At the r2SCAN+rVV10 with independent particles and HSE06's gap, where absorption reaches 1 per μm level, tetragonal RbNaO (P4/nmm, tetragonal) (remark: by direct transitions alone, 0.14 eV above the indirect gap) shows a photon energy at which absorption reaches 1 per μm of 3.96 eV.

At the r2SCAN+rVV10 with independent particles and HSE06's gap, where absorption reaches 1 per μm level, orthorhombic Ge$_{2}$S$_{3}$ (Cmcm, orthorhombic) (remark: by direct transitions alone, 0.21 eV above the indirect gap) shows a photon energy at which absorption reaches 1 per μm of 2.56 eV.

At the r2SCAN with independent particles and r2SCAN's gap, where absorption reaches 1 per μm level, Sr3WN4 (P-421c) (gap: own, wavelength: 589, thickness: 500) (remark: by direct transitions alone, 0.22 eV above the indirect gap) shows a photon energy at which absorption reaches 1 per μm of 2.73 eV.

At the r2SCAN with independent particles and HSE06's gap, where absorption reaches 1 per μm level, monoclinic LiYSe$_{2}$ (Cm, monoclinic) (gap: HSE06, wavelength: 589, thickness: 500) (remark: by direct transitions alone, 1.29 eV above the indirect gap) shows a photon energy at which absorption reaches 1 per μm of 2.92 eV.